{"formula": "C6H16I2N2Pd", "sg": "C2/c, No. 15", "case": "1 GPa", "xc": "DFT-r2SCAN", "mean electron effective mass [m_e]": 1.08}
{"formula": "MgZrN2", "sg": "P3m1", "xc": "vdW-DF3-opt1", "mean electron effective mass [m_e]": 0.82}
{"formula": "ordered Cd0.5Zn0.5Te", "sg": "Pna2_1, No. 33", "case": "-3.6% axial strain in the [001] direction", "xc": "DFT-r2SCAN", "mean electron effective mass [m_e]": 0.11}
{"formula": "C6Cl2N4S2", "sg": "P21/c", "case": "at 4 GPa", "xc": "HSE06+D3", "mean electron effective mass [m_e]": 1.33}